Ti3FePdNi3 (P4mm), on the lattice of Mn3FePdNi3
functional: PBEsol
computed band gap: 0.00 eV

ZnGeO3 ilmenite
functional: r2SCAN
computed band gap: 3.11 eV

GaAlN2 (No. 156), uniaxial strain ∥ [0001]: -2.4%
functional: GW (G₀W₀@PBE)
computed band gap: 4.41 eV

TeSe (No. 194)
functional: HSE06
computed band gap: 0.00 eV
experimental value: Se0.5Te0.5 (alloy, P3121): optical gap = 0.75 eV (approximate, nominal composition, optical absorption)